Computed values

reduced-density amorphous InGaZnO4 (ρ = 5.24 g cm⁻³), O atom (bonded to 1 Ga and 2 Zn at 1.82 to 1.94 Å), defect-free, quenched sample 7 by r2SCAN with semicore states (remark: such values missed their lab check; a learned potential made the glass) -> C_Q (e²qQ/h) of ¹⁷O 4.38 MHz